gas-phase oxidative addition Rh(MeCp) + H2O → RhH(MeCp)(OH) by CCSD(T)//ωB97X-D3(BJ) (remark: the same calculation in ωB97M-V missed its lab check on transition metals' reaction enthalpies) → reaction enthalpy at 298 K -137.2 kJ/mol
Si(100)-(2×1), with one H on each dimer atom, etch step (*Si)2(*SiH)SiH + HF(g) + H2O(g) → (*Si)2(*SiH)SiF + H2(g) + H2O(g) (HF replacing H, with H2O as the proton's relay), 1.18 nm² cell by transition-state theory on HSE06-D3(BJ)//r2SCAN+rVV10 (remark: r2SCAN+rVV10 missed its lab check on barriers) → log10 of the rate constant of crossing the barrier in s⁻¹ (from the adsorbed state, 25 °C) -7.1, log10 of the rate constant of crossing the barrier in s⁻¹ (from the adsorbed state, 250 °C) 1.0, log10 of the rate constant of crossing the barrier in s⁻¹ (from the adsorbed state, 600 °C) 5.3
rutile TiO2 supercell (8 formula units) with 1 Sb substituting for Ti and 1 N for O, lowest-energy ordering found, stress-free Imm2 structure, ideal rutile setting with a ≤ b by r2SCAN+rVV10 (remark: not checked against measurements; functionals disagree on how polar it is; undoped rutile TiO2 comes out much too soft; includes local shifts around the defects) → mean polar displacement of Ti along a 0.006 Å, mean polar displacement of Ti along b 0.006 Å, mean polar displacement of Ti along c 0.000 Å, ionic polarization from formal charges 1.2 μC/cm²
bare C54-TiSi2(001), F atom (bonded to B, and to Ti of the surface; one of 2 alike) of intact adsorbed BF3, coverage 0.64 per nm² by r2SCAN ΔSCF on r2SCAN+rVV10 geometries (remark: its lab check passed, but had no case like this; the thin slab distorts; the surface is metastable, as it has a lower form) → core-level F 1s binding energy (from the Fermi level, calibrated to one measured line) 686.17 eV